First-principles data

## monoclinic AuCrSe4 (gold chromium selenide) (P2/m)
r²SCAN results
stiffness coefficient c11: 73.8 GPa
stiffness coefficient c12: 25.5 GPa
stiffness coefficient c13: 16.3 GPa
stiffness coefficient c22: 133 GPa
stiffness coefficient c23: 29.4 GPa
stiffness coefficient c33: 67.1 GPa

## monoclinic Ba2Ru3O8 (barium ruthenium oxide) (C2/m)
r²SCAN results
stiffness coefficient c11: 143 GPa
stiffness coefficient c12: 69.4 GPa
stiffness coefficient c13: 93.2 GPa
stiffness coefficient c22: 197 GPa
stiffness coefficient c23: 122 GPa
stiffness coefficient c33: 194 GPa

## monoclinic Ba3CaLa2Te6 (barium calcium lanthanum telluride) (C2/m)
r2SCAN+rVV10 results
stiffness coefficient c11: 70.8 GPa
stiffness coefficient c12: 21.5 GPa
stiffness coefficient c13: 33.2 GPa
stiffness coefficient c22: 70.9 GPa
stiffness coefficient c23: 33.2 GPa
stiffness coefficient c33: 62.9 GPa

## tetragonal Zr4FeAl intermetallic (P4/mcc)
r²SCAN results
stiffness coefficient c11: 155 GPa
stiffness coefficient c12: 89.0 GPa
stiffness coefficient c13: 73.1 GPa
stiffness coefficient c33: 169 GPa
stiffness coefficient c44: 46.3 GPa
stiffness coefficient c66: 29.9 GPa